First-principles data

formula; symmetry; functional; result; measured
C9H15NOS; P-1; r²SCAN+rVV10 shifted to the HSE06 gap; "refractive index at 589 nm in a direction 30° from the b axis 1.62; refractive index at 589 nm at 22° to the c axis 1.79; refractive index at 589 nm for light polarized at 15° to a 1.81"; -
MnPO4; Pnma; r²SCAN+U shifted to the HSE06 gap; "index of refraction along a at a wavelength of 589 nm 1.97; refractive index at 589 nm for light polarized along b 2.03; refractive index at 589 nm for light polarized along c 2.07"; refractive index 1.85 (purpurite, single crystal, at 589 nm, least principal value)
K7Cu3O8; P-1; r²SCAN shifted to the HSE06 gap; "refractive index at 589 nm for light polarized at 44° to a 1.66; refractive index at 589 nm in a direction 28° from the b axis 2.02; refractive index at 589 nm for light polarized at 46° to a 2.42"; -
rhombohedral RbLi6BiO6; R-3m, rhombohedral; r²SCAN shifted to the HSE06 gap; "n_o(589 nm) 1.91; refractive index at 589 nm for light polarized along c 1.87"; -
monoclinic Cs2HgI4; P2_1/m, monoclinic; r²SCAN+rVV10 shifted to the HSE06 gap; "refractive index at 589 nm at 24° to the c axis 2.03; refractive index at 589 nm for light polarized at 45° to a 2.05; refractive index at 589 nm for light polarized along b 2.11"; -
tetragonal KTlRuF6; I-4m2, tetragonal; r²SCAN shifted to the HSE06 gap; "n_o(589 nm) 1.67; refractive index at 589 nm for light polarized along c 1.70"; -
hexagonal W3MoTe6Se2; P-6m2, hexagonal; r²SCAN+rVV10 shifted to the HSE06 gap; "n_o(589 nm) 4.74; refractive index at 589 nm for light polarized along c 3.80"; -
monoclinic Bi4TeS5; C2/m, monoclinic; r²SCAN+rVV10 shifted to the HSE06 gap; "refractive index at 589 nm for light polarized along b 3.70; refractive index at 589 nm at 6° to the c axis 3.74; refractive index at 589 nm nearly normal to the bc plane 4.20"; -
rhombohedral BiAm3Sn4O14; R-3m, rhombohedral; r²SCAN shifted to the HSE06 gap; "n_o(589 nm) 2.13; refractive index at 589 nm for light polarized along c 2.02"; -
rhombohedral InNbO3; R-3, rhombohedral; r²SCAN shifted to the HSE06 gap; "n_o(589 nm) 2.74; refractive index at 589 nm for light polarized along c 2.58"; -
BeCoSi2O6; Ibam; r²SCAN+U shifted to the HSE06 gap; "index of refraction along a at a wavelength of 589 nm 1.62; refractive index at 589 nm for light polarized along b 1.58; refractive index at 589 nm for light polarized along c 1.59"; -
BaGeO2S; Cmcm; r²SCAN shifted to the HSE06 gap; "index of refraction along a at a wavelength of 589 nm 1.96; refractive index at 589 nm for light polarized along b 1.98; refractive index at 589 nm for light polarized along c 1.95"; -
monoclinic Na2LaPuSe4; P2/m, monoclinic; r²SCAN+rVV10 shifted to the HSE06 gap; "refractive index at 589 nm nearly normal to the bc plane 2.26; refractive index at 589 nm for light polarized along b 2.47; refractive index at 589 nm at 4° to the c axis 2.48"; -
orthorhombic NaScNp2O8; Cmmm, orthorhombic; r²SCAN shifted to the HSE06 gap; "index of refraction along a at a wavelength of 589 nm 2.27; refractive index at 589 nm for light polarized along b 1.98; refractive index at 589 nm for light polarized along c 2.36"; -
monoclinic Ag2HgGeF8; P2/m, monoclinic; r²SCAN shifted to the HSE06 gap; "refractive index at 589 nm at 43° to the c axis 1.56; refractive index at 589 nm for light polarized along b 1.61; refractive index at 589 nm for light polarized at 46° to a 1.70"; -
orthorhombic CsDyZnTe3; Cmcm, orthorhombic; r²SCAN+rVV10 shifted to the HSE06 gap; "index of refraction along a at a wavelength of 589 nm 2.96; refractive index at 589 nm for light polarized along b 2.62; refractive index at 589 nm for light polarized along c 2.87"; -